First-principles data

When La$_2$Fe$_2$GeSi$_3$ (space group Amm2, #38) is calculated with DFT (r2SCAN), the enthalpy of formation is -0.56 eV/atom.

When Mn$_3$CoGe (space group P2$_1$3, #198) is calculated with DFT (r2SCAN), the enthalpy of formation is -0.15 eV/atom.

We ran hybrid DFT (HSE06) on BeP2N4 (space group Fd-3m) and found that its enthalpy of formation is -0.55 eV/atom.

We ran DFT (r2SCAN) on NiPd$_2$Se (space group Cmcm, #63) and found that its enthalpy of formation is -0.13 eV/atom.

We ran r2SCAN+rVV10 on SrCaTiO4 (space group P4/nmm) and found that its enthalpy of formation is -3.41 eV/atom.

We ran r2SCAN+rVV10 on Lu$_2$SnO$_4$ (space group P2/c, #13) and found that its enthalpy of formation is -3.12 eV/atom.

We ran r2SCAN+rVV10 on W$_2$As$_2$O$_9$ (space group Pmn2$_1$, #31) and found that its enthalpy of formation is -1.91 eV/atom.

When NbAuSn$_2$ (space group P$\bar{1}$, #2) is calculated with DFT (r2SCAN), the enthalpy of formation is -0.07 eV/atom.

When Na$_4$WSe$_4$S (space group P4/nmm, #129) is calculated with DFT (r2SCAN), the enthalpy of formation is -0.83 eV/atom.

We ran DFT (r2SCAN) on BaMnSbSe$_4$ (space group Pccm, #49) and found that its enthalpy of formation is -1.06 eV/atom.

When Fe$_2$VO$_5$ (space group C2/c, #15) is calculated with hybrid DFT (HSE06), the enthalpy of formation is -2.02 eV/atom.

We ran r2SCAN+U on MnFe$_6$In$_3$GaTiO$_{18}$ (space group Pnn2, #34) and found that its enthalpy of formation is -1.93 eV/atom.

When Hf$_6$Zr$_2$C (space group R$\bar{3}$m, #166) is calculated with DFT (r2SCAN), the enthalpy of formation is -0.24 eV/atom.

When BePtSe3 (space group P63/mmc) is calculated with r2SCAN+rVV10, the enthalpy of formation is -0.55 eV/atom.

We ran DFT (r2SCAN) on Ta$_3$Te$_5$ (space group C2/m, #12) and found that its enthalpy of formation is -0.41 eV/atom.

When Tl$_4$TiO$_4$ (space group P2$_1$/m, #11) is calculated with DFT (r2SCAN), the enthalpy of formation is -1.59 eV/atom.

When ZnScO$_2$ (space group P2$_1$/c, #14) is calculated with DFT (r2SCAN), the enthalpy of formation is -2.74 eV/atom.

We ran DFT (r2SCAN) on DyZr$_3$N$_2$ (space group I4/mmm, #139) and found that its enthalpy of formation is -1.27 eV/atom.

We ran DFT (r2SCAN) on Li$_5$Mg$_3$GeN$_5$ (space group P1, #1) and found that its enthalpy of formation is -0.69 eV/atom.

When ZrMnAu$_2$ (space group F$\bar{4}$3m, #216) is calculated with DFT (r2SCAN), the enthalpy of formation is -0.33 eV/atom.

When Be$_2$B$_2$O$_5$ (space group P2$_1$, #4) is calculated with DFT (r2SCAN), the enthalpy of formation is -2.72 eV/atom.

We ran DFT (r2SCAN) on Mg$_3$Ru$_2$In$_5$ (space group P2$_1$, #4) and found that its enthalpy of formation is -0.10 eV/atom.

When ZnSnWSe$_5$ (space group P3m1, #156) is calculated with r2SCAN+rVV10, the enthalpy of formation is -0.38 eV/atom.

When GeMoO$_4$ (space group R$\bar{3}$m, #166) is calculated with DFT (r2SCAN), the enthalpy of formation is -1.66 eV/atom.

When Ba2Sm2Mn2Fe2O11 (space group P-42m) is calculated with DFT (r2SCAN), the enthalpy of formation is -2.66 eV/atom.

When Mn$_7$Ir (space group Fm$\bar{3}$m, #225) is calculated with DFT (r2SCAN), the enthalpy of formation is -0.16 eV/atom.

We ran DFT (r2SCAN) on CaBi$_2$SiO$_6$ (space group P2$_1$/m, #11) and found that its enthalpy of formation is -2.27 eV/atom.

When Ag(BF4)F (space group P4/n) is calculated with DFT (r2SCAN), the enthalpy of formation is -2.32 eV/atom.

When Zn$_2$CoF$_6$ (space group R$\bar{3}$m, #166) is calculated with r2SCAN+U, the enthalpy of formation is -2.44 eV/atom.

When Ba$_5$Ti$_4$Ge(BO$_3$)$_{10}$ (space group C2/c, #15) is calculated with r2SCAN+rVV10, the enthalpy of formation is -3.00 eV/atom.

We ran hybrid DFT (HSE06) on Mg$_3$Al$_3$N$_5$ (space group P1, #1) and found that its enthalpy of formation is -1.14 eV/atom.

When HfCu$_2$ (space group Cmme, #67) (no spin) is calculated with DFT (r2SCAN), the enthalpy of formation is -0.13 eV/atom.